Computed values

[r2SCAN+rVV10] Pu2Cl3F in C2/m, No. 12: net magnetization = 2.00 Bohr magnetons per atom
[r²SCAN] AlZrSc6 in Cmmm, No. 65: nearest-neighbour bond length d(Sc–Al) = 2.96 angstrom, nearest-neighbour Sc–Sc distance = 3.11 angstrom, nearest-neighbour bond length d(Sc–Zr) = 3.17 angstrom
[r2SCAN shifted to the HSE06 gap + spin-orbit coupling] Ba2BiBr in R-3m: refractive index in the long-wavelength limit = 2.69, electronic contribution to the dielectric constant = 7.25, real part of the complex refractive index at 589 nm = 2.71, static electronic birefringence = 0.014, 589 nm birefringence = 0.685, E_onset (direct absorption, α = 1/μm) = 1.14 eV
[r²SCAN] Ni5Sc2As3 in Cmc2_1, No. 36: ΔH_f = -0.67 eV per atom
[HSE] NbSe2S in P2_1/m, No. 11: calculated bandgap energy = 0.00 eV
[r2SCAN+U] CrMnLi2F6 in P1, No. 1: μ_0M_s = 0.10 T
[r2SCAN+rVV10] InBaKSb2 in C2/m, No. 12: unsigned quadrupole coupling constant (QCC) of Ba = 57.0 MHz, max. NQR freq. (Ba) = 28.6 MHz, indium electric field gradient (V_zz) = -4.97 ×10²¹ V/m², electric field gradient asymmetry η at the indium nucleus = 0.27, unsigned quadrupole coupling constant (QCC) of In = 92.8 MHz, max. NQR freq. (In) = 15.4 MHz
[r²SCAN] Pt2IrRh in I-4m2, No. 119: average volume per atom = 14.6 Å³/atom